| crystal | space group | case | theory | surface energy referenced to the bulk and molecular H₂ [J m-2] |
|---|---|---|---|---|
| SiGe(0001) surface | R3̄m, #166 | H-capped slab of thickness 6.5 Å | GGA-PBE | 0.272 |